The reaction SiH4(g) → SiH3* + H* (dissociative adsorption; SiH3 goes to the Al atom and H to the N atom) at two top atoms that face each other across a trough (bare Al and bare N) on unpassivated clean AlN(10-10) surface (surface supercell of 1.23 nm²) was studied in ωB97M-V//r2SCAN+rVV10 (remark: r2SCAN+rVV10 missed its lab check on barriers), where its activation energy from the adsorbed state equals 0.83 eV, its energy of the transition state above the separated reactants equals 0.26 eV and its Ea,rev equals 1.80 eV.